{"formula": "trigonal ordered Ga0.5In0.5As0.5Sb0.5", "sg": "P3m1, trigonal", "case": "biaxially strained by +1.5% in the (11-20) plane, cell otherwise fixed", "xc": "r2SCAN", "remark": "without LO-TO splitting", "ω_max(Γ) [1/cm]": 244}
{"formula": "orthorhombic In5Hf", "sg": "Cmmm, orthorhombic", "xc": "HSE06", "atomic volume [Å³ per atom]": 23.7}
{"formula": "Au3Pd", "sg": "Pmm2", "xc": "MS-PBEl", "atomic volume [Å³ per atom]": 16.4}
{"formula": "tetragonal Cu5Co", "sg": "P4/mmm, tetragonal", "case": "uniaxially strained by +2.25% along [001]", "xc": "HSE06", "remark": "without LO-TO splitting", "ω_max(Γ) [1/cm]": 226}